transition-state theory on rev-vdW-DF2//r2SCAN+rVV10 (no better than guessing on published processes) run on disordered RuO2 layer on Ru(0001), with 3.8 OH per nm² (a model of ruthenium's native oxide) versus amorphous SiO2 with 4.1 OH per nm², initial uptake of HfCl4 with no inhibitor, at 10 Pa precursor (remark: this method missed its lab check on sticking probabilities; first steps on ideal surfaces, not a film's selectivity; one patch of a glass that a learned potential made; the slab has a lower form; this approach missed its lab check on selectivity; uptake on oxidised Ru may be too high) finished: log10(rate on oxidised Ru / rate on SiO2) at 150 °C = 0.1, log10(rate on oxidised Ru / rate on SiO2) at 250 °C = 0.4, log10(rate on oxidised Ru / rate on SiO2) at 350 °C = 0.1